Computed values

* tetragonal VCuGa in I4mm: DFT (r2SCAN) E_f -0.14 eV/atom
* monoclinic Na2Cr3NbSe8 in P2/m: DFT (r2SCAN) total magnetic moment per atom 0.00 μB per atom
* Ag3VF8 in C222: DFT (r2SCAN) average Ag Bader charge 0.88 e, average V Bader charge 2.52 e, average F Bader charge -0.65 e
* monoclinic InIrSe3 in C2/m: r2SCAN + spin-orbit coupling SOC-induced valence-band spin splitting 0.00 meV, linear spin-splitting coefficient for holes 0.00 eV Å, spin-splitting energy ΔE (CB) 0.00 meV, spin-splitting coefficient αCB 0.00 eV Å
* rhombohedral Zr5P2S4 in R-3m: r2SCAN+rVV10 reflectivity at 450 nm 40 %, reflectivity at 550 nm 56 %, reflectivity at 633 nm 63 %, reflectivity at 650 nm 62 %
* orthorhombic Ba3Pd2As2 in Immm: r2SCAN+rVV10 ε2 at 3 eV excluding the intraband (Drude) term 9.5, ε2 at 5 eV excluding the intraband (Drude) term 5.4
* CaMn4O8 in C2/m: r2SCAN+U θCW 84 K
* rhombohedral Sc2Pt2Zn15 in R-3m: DFT (r2SCAN) Sc-3d N(EF) per eV per Sc atom 1.40, Pt-5d N(EF) per eV per Pt atom 0.30, Zn-3d N(EF) per eV per Zn atom 0.010
* orthorhombic lithium peroxide in Pnma: r2SCAN + spin-orbit coupling SOC-induced valence-band spin splitting 0.00 meV, linear spin-splitting coefficient for holes 0.00 eV Å, spin-splitting energy ΔE (CB) 0.00 meV, spin-splitting coefficient αCB 0.00 eV Å
* Y3IrSi2 in Pnma: DFT (r2SCAN) plasma energy 1.92 eV, √⟨v_F²⟩ 2.56 ×10⁵ m/s, resistivity–mean free path product (ρλ) 36.5 ×10⁻¹⁶ Ω m², ħω_p,min 1.12 eV, ωp,max 2.91 eV, electrical resistivity times electron mean free path (ρ·λ) for transport along the best axis 16.5 ×10⁻¹⁶ Ω m²
* monoclinic neptunium tetrafluoride in C2/c: DFT (r2SCAN) effective mass of electrons at an angle of 17° to the normal of the ab plane 15 mₑ, effective electron mass in the b direction 25 mₑ
* monoclinic Mg4GeS6 in Cc: DFT (r2SCAN) electron effective mass for density of states calculations 0.35 mₑ, effective DOS Nc (T = 300 K) 5.1e+18 cm^-3, energy difference between the first and second conduction bands 0.87 eV, effective mass of a hole (m*h) 1.2 mₑ, valence band DOS mass 1.4 mₑ, Nv at 300 K 4.1e+19 cm^-3
* Pd3Cu2Au4 in C2/m: DFT (r2SCAN) N(EF) 0.32 per eV per atom
* tetragonal TiNi9Sn2 in P4/mmm: DFT (r2SCAN) width of the photon-energy range with hyperbolic dispersion 0.00 eV, mean imaginary dielectric constant ε₂ due to interband transitions at wavelengths of 800 to 2500 nm 61
* orthorhombic Nb2PdIn in Pmma: DFT (r2SCAN) average Nb Bader charge 0.31 e, average Pd Bader charge -0.84 e, average In Bader charge 0.23 e
* tetragonal Mn3Pt in I4/mmm: DFT (r2SCAN) Mn-3d N(EF) per eV per Mn atom 0.31, Pt-5d N(EF) per eV per Pt atom 0.11